Within DFT (r2SCAN), orthorhombic VTiTaB3 in Imm2 (with the lattice vectors of VTiTaC3) is found to have a calculated bandgap energy of 0.0 eV.

monoclinic LiLa2TaO6 in P21/c (sheared by +3.6% between the [100] and [010] axes) was studied in DD-RSH-CAM, where its calculated bandgap energy equals 6.9 eV.

Within hybrid DFT (HSE06), cubic Ba6SnO8 in Fm-3m (biaxially strained by +3% in the (001) plane) is found to have a calculated bandgap energy of 2.7 eV.

Within HISS, tetragonal Sc2Pd3ZnSi4 in P-4m2 (with the lattice vectors of Y2Pd3ZnSi4) is found to have a calculated bandgap energy of 0.0 eV.